Simulation summary

Formula	Symmetry	Method	Excess of the least direct gap over the band gap by DD-r2SCANH [eV]
Lu₃TaO₇	C222₁	DD-r²SCANH with spin-orbit coupling	0.14
Li₃CuI₄	P4̄3m	DD-r²SCANH with spin-orbit coupling	0.00
BeIn₂S₄	I4̄	DD-r²SCANH with spin-orbit coupling	0.00
Ra(PF₆)₂	P1̄	DD-r²SCANH with spin-orbit coupling	0.00
CdSnSeBr₂	Cmcm	DD-r²SCANH with spin-orbit coupling	0.13
K₂PdBr₃F₃	R3m	DD-r²SCANH with spin-orbit coupling	0.16
BaYCuSe₃	Cmcm	DD-r²SCANH with spin-orbit coupling	0.28
ZnAl2S4	I-4	DD-r²SCANH with spin-orbit coupling	0.03
CsAlI₄ (cesium tetraiodoaluminate)	I4̄	DD-r²SCANH with spin-orbit coupling	0.08
glaserite-type K₃YV₂O₈	-	DD-r²SCANH with spin-orbit coupling	0.12
Rb(HF)F·H₂O	Pc	DD-r²SCANH with spin-orbit coupling	0.00
YPO₄ (yttrium phosphate)	F4̄3m	DD-r²SCANH with spin-orbit coupling	0.00
CaAl2SiO6	C2	DD-r²SCANH	0.04
Bi₃O₃(OH)F₂	P1	DD-r²SCANH with spin-orbit coupling	0.12
rocksalt-derived Mg₂NbN₃	C2/m	DD-r²SCANH with spin-orbit coupling	0.41
AgPaF₆	R3̄m	DD-r²SCANH with spin-orbit coupling	0.02